Calculated properties

crystal, symmetry, case, theory, remark, result
Fe3Pt4In, Pmmm, -, OFR2, -, magnetic moment per atom 1.27 μ_B/atom
SbGaSe2Te, Pm, "two-dimensional (2D) nanosheet, number of layers: 2", v2-sregTM, doubtful, ionization potential 5.70 eV
Y2Cu2Te, P-6m2, "Mn substituting for Cu (site 2 of 2), 25% Mn", r2SCAN, -, a-axis lattice constant 4.131 angstrom; c-axis lattice parameter 8.014 angstrom; average distance from the dopant site to its 3 nearest neighbors 2.385 angstrom; relative change in volume per atom 2.293 %
HfRhNiSn, F-43m, -, LDA, -, calculated E_gap 0.00 eV